| Crystal | Space group | Case | Theory | Remark | E_f [eV] |
|---|---|---|---|---|---|
| HfTaSi2 | R-3m | neutral Ta vacancy, 28-atom cell, from the pure elements | PBE | doubtful: it includes the strain energy of another functional's geometry | 1.8 |
| ScAl2GaO6 | R3, No. 146 | neutral scandium antisite on the gallium site (ScGa), 40-atom cell, from the pure elements | rev-vdW-DF2 | doubtful: it includes the strain energy of another functional's geometry | -4.2 |